When WS2 (tungsten(IV) sulfide) (P63/mmc) (biaxially strained by +2.4% in the (0001) plane, cell otherwise fixed) is calculated with MACE-MPA-0+D3(BJ) (machine-learned potential), the ΔE vs. the undeformed cell is 19.39 meV/atom and the direction-averaged in-plane stress σip (positive for tension) is 6.751 GPa.
When a freestanding sheet of MoReS3Se (+1.5% uniaxial strain along the shortest lattice vector) is calculated with r2SCAN, the N(E) within ~0.2 eV of EF is 0.496 states/eV per atom.
We ran WC on Ti3C2Al (P63/mmc) (remark: doubtful: it includes the strain energy of another functional's geometry) and found that its formation energy is -0.88 eV per atom.
When Co5Pd2 (C2/m) (biaxial ε∥ = -1.5%, (100) plane) is calculated with EAM (force field), the ΔE vs. the undeformed cell is 4.635 meV/atom and the direction-averaged in-plane stress σip (positive for tension) is -4.021 GPa.
When beta-Mg3As2 (P-3m1) is calculated with PET-OMAD-S (machine-learned potential), the C44 is 26.21 GPa, the Poisson's ratio (Voigt–Reuss–Hill average) is 0.303, the aggregate compressional wave velocity VP is 4.959 km s⁻¹, the isotropic aggregate VS is 2.634 km s⁻¹ and the elastic Debye temperature θD is 317.8 K.
We ran PBE+D3(BJ) on Cd2AsI (R3m) and found that its formation energy is -0.28 eV per atom.
We ran PBE+D3 on a freestanding sheet of BiSbTe3 and found that its calculated energy gap is 0.73 eV.
We ran PBE on CuNbO3 (R3c) (remark: doubtful) and found that its mh* (harmonic average over directions) is 2.412 m0.